1. TaNb in Fd-3m: DFT (r2SCAN) NN Ta–Nb separation 2.86 angstrom
2. hexagonal MnMoN2 in P63/mmc: DFT (r2SCAN) 3d-projected electron count per Mn site in the occupied bands 5.3, centroid of the occupied Mn 3d PDOS (E_VBM = 0) -3.19 eV, 4d-projected electron count per Mo site in the occupied bands 4.3, centroid of the occupied Mo 4d PDOS (E_VBM = 0) -4.23 eV, 2p-projected electron count per N site in the occupied bands 4.2, centroid of the occupied N 2p PDOS (E_VBM = 0) -5.25 eV
3. rhombohedral Al8BC5 in R-3m: DFT (r2SCAN) bandwidth of hyperbolic dispersion 0.22 eV, mean imaginary part of the interband dielectric function from 800 to 2500 nm 7.7
4. monoclinic Th2Co in C2/m: DFT (r2SCAN) ħω_p (intraband, unscreened) 4.57 eV, minimum Drude plasma frequency over polarization directions 3.37 eV, lowest-energy plasmon 12.88 eV, −ε_1/ε_2 at 633 nm 0.35, percentage of solar radiation absorbed by an opaque slab 31 %, light transmittance τ_v of a 10 nm layer 15 %
5. triclinic C5H6N4 in P-1: r2SCAN+rVV10 mean net atomic charge of C from Bader analysis 0.71 e, mean net atomic charge of H from Bader analysis 0.28 e, mean net atomic charge of N from Bader analysis -1.30 e
6. monoclinic In3NpBr7 in Cm: r2SCAN+U 5s-projected electron count per In site in the occupied bands 1.9, centroid of the occupied In 5s PDOS (E_VBM = 0) -2.45 eV, 5p-projected electron count per In site in the occupied bands 0.8, 6d-projected electron count per Np site in the occupied bands 2.1, 5f-projected electron count per Np site in the occupied bands 3.8, centroid of the occupied Np 5f PDOS (E_VBM = 0) -2.08 eV
7. monoclinic Pt3Cu8 in C2/m: DFT (r2SCAN) ω_p 5.40 eV, Fermi velocity v_F (rms) 6.73 ×10⁵ m/s, resistivity–mean free path product (ρλ) 12.2 ×10⁻¹⁶ Ω m², minimum plasma frequency 4.85 eV, maximum plasma frequency 6.00 eV, resistivity × MFP along the best axis 10.3 ×10⁻¹⁶ Ω m²
8. tetragonal La2Ag4ZnGa3 in P-4m2: DFT (r2SCAN) optical reflectivity R at 450 nm 46 %, optical reflectivity R at 550 nm 59 %, optical reflectivity R at 633 nm 62 %, optical reflectivity R at 650 nm 63 %
9. rhombohedral Y3Ni8In in R3m: DFT (r2SCAN) density of states at the Fermi level 0.72 per eV per atom
10. orthorhombic Y3Mg2Ru in Cmmm, Ru-99 Moessbauer spectrometry: DFT (r2SCAN) isomer shift (IS) at the Ru site relative to Ru metal 0.00 mm/s, signed quadrupole coupling constant (QCC) of Ru -0.13 mm/s, Ru-site V_zz -1.70 ×10²¹ V/m², EFG asymmetry parameter η at the Ru site 0.80
11. Ba3Sr3Sb4As2 in P-62m: r2SCAN+rVV10 As-site V_zz 34.1 ×10²¹ V/m², EFG asymmetry parameter η at the As site 0.00, magnitude of C_Q(As) 256 MHz, highest nuclear quadrupole resonance frequency of arsenic 128 MHz
12. hexagonal Ba2Pd7In12 in P-6: DFT (r2SCAN) density of states at the Fermi level 0.37 per eV per atom
13. tetragonal Ga2PoS4 in I4/m: r2SCAN shifted to the HSE06 gap calculated energy difference ΔE (absorption onset minus band gap) 0.44 eV, E_onset (direct absorption, α = 10/μm) 3.13 eV, direct-transition absorption coefficient α(589 nm) 0.00 per μm, ideal solar cell efficiency η (thickness L = 0.5 μm, direct absorption) 4.3 %
14. rhombohedral Rb3Tl3PuBr8 in R-3m: r2SCAN+U local magnetic moment on Pu 5.58 μB
15. tetragonal NH4CsBr2 in I41/amd: DFT (r2SCAN) hole eff. mass (ab plane) 1.7 m_0, m*_h,∥c 42 m_0
16. orthorhombic Cu6AuGe2 in Immm: DFT (r2SCAN) optical absorption per unit volume of a small spherical particle in water between 400 and 700 nm 16 μm²/μm³, optical absorption per unit volume of a small spherical particle in water between 700 and 1350 nm 3.9 μm²/μm³